DFT-r2SCAN predicts that Co₃Rh₄Pt (#187) has an incompressibility of 243 GPa.
DFT-r2SCAN predicts that Ta6Co6Si (P63/mmc) has an incompressibility of 254 GPa.